First-principles data

EAM (force field) run on FeAl in Pm-3m, +1.6% biaxial strain in the (001) plane (remark: without LO-TO splitting) finished: maximum zone-center phonon frequency (no LO-TO splitting) = 258 cm^-1